formula & space group & system & theory & remark & result \\
\hline
rubidium silver cobalt chloride Rb$_2$AgCoCl$_6$ & #164 & - & PBEsol & - & computed direct band gap 0.845 eV \\
Ba-Pt-Ga compound BaPt$_2$Ga$_2$ & #129 & (100) surface plane, 8.9 Å thick & HISS & - & work function 3.37 eV \\
Ir-Pd compound IrPd$_8$ & #139 & (001) surface plane, 3.9 Å thick & PBEsol & - & surface energy γ 1.98 J/m^2 \\
Nb6Mo5Cu & Immm & (001) surface, 20.2 Å film & r2SCAN+SOC & doubtful: it includes the strain energy of another functional's geometry & surface energy γ 2.82 J/m^2 \\
Mn-Ga compound MnGa$_4$ & #166 & tungsten on the manganese site, substitution level 1/6 & r2SCAN & - & energy of substitution 0.63 eV \\
Ca-Ni-Sn compound Ca$_2$NiSn$_2$ & #12 & neutral nickel vacancy, periodic cell with 30 atoms & BLYP & - & N(E) within ~0.4 eV of E$_F$ 0.564 states/eV per atom \\
Cd8SeS3Te4 & Pm & - & MS1 & doubtful: it includes the strain energy of another functional's geometry & E$_f$ -0.50 eV/atom \\
HfCuZn & P-62m & (10-10) surface, 11.7 Å film & r2SCAN & - & work function 3.95 eV \\
Ba-Ca-Mg-Sn compound BaCa$_2$Mg$_2$Sn$_2$ & #166 & silver on the magnesium site, substitution level 1/8 & r2SCAN & - & N(E) within ~0.4 eV of E$_F$ 0.186 states/eV per atom \\
antifluorite Li2S & Fm-3m & (110) surface, 22.1 Å film & r2SCAN & - & ionization potential (IP) 5.69 eV \\
Ca-Ir-Ga compound Ca$_3$Ir$_2$Ga & #167 & lithium on the gallium site, substitution level 1/4 & MS1 & - & N(E) within ~0.4 eV of E$_F$ 0.476 states/eV per atom \\
Zn5SeTe4 & I-4m2 & (100) surface, 4.2 Å film & LDA & - & electron affinity 3.39 eV \\
Au3In4Sb2 & Immm & - & PBEsol & - & minimum optical phonon frequency ω$_{min}$ at the Γ point (imaginary modes negative) 26.89 cm-1 \\
Ti-Bi compound TiBi & #129 & 2D sheet, 2 layers thick & rev-vdW-DF2 & - & cleaving energy 0.40 J/m^2 \\
PbGe$_2$Br$_6$ & #166 & neutral lead-on-germanium antisite, 36-atom cell, chemical potentials of the pure elements & rVV10 & - & ΔE$_f$ -0.85 eV \\
Ta-Ni compound TaNi & #129 & (001) surface plane, 5.8 Å thick & HISS+SOC & - & N(E) within ~0.2 eV of E$_F$ 0.949 states/eV per atom \\
Ca-Ag-Al compound Ca$_3$Ag$_2$Al$_9$ & #12 & mercury on the aluminum site (8-fold site), substitution level 1/18 & PBEsol & - & N(E) within ~0.4 eV of E$_F$ 0.278 states/eV per atom \\
Ti-Ta-Ru compound Ti$_3$TaRu$_2$ & #123 & zirconium on the tantalum site, substitution level 1/4 & PBEsol+DMFT & - & largest long-lived d-shell local moment in the paramagnetic state 0.084 Bohr magnetons; largest instantaneous d-electron local moment 1.593 Bohr magnetons \\
zirconium lead oxide ZrPbO$_4$ & #88 & - & r2SCAN & - & E$_f$ -2.31 eV/atom \\
Cs$_4$HClBr$_2$ & #10 & neutral hydrogen vacancy, 32-atom cell, chemical potentials of the pure elements & HSE06 & - & ΔE$_f$ 0.62 eV \\
glaserite-type Rb$_{1.5}$Na$_{0.5}$RuO$_4$ & - & neutral rubidium vacancy (6-fold site), 42-atom cell, chemical potentials of the pure elements & r2SCAN & - & ΔE$_f$ 3.82 eV \\
CdHg4Te5 & I-4m2 & - & Stillinger-Weber (force field) & - & elastic stiffness coefficient c$_{44}$ 18.58 GPa; ν$_{VRH}$ 0.338; polycrystalline longitudinal sound velocity 2.871 km s⁻¹; v$_t$ (polycrystal) 1.422 km s⁻¹; Debye temperature (elastic) 147.0 K \\
rubidium zinc germanide Rb$_2$ZnGe & #63 & - & PBEsol & - & minimum optical phonon frequency ω$_{min}$ at the Γ point (imaginary modes negative) 40.58 cm-1 \\
scheelite-type LiBiF$_4$(101) surface & - & 9.6 Å thick & HSE03 & - & computed direct band gap 6.130 eV \\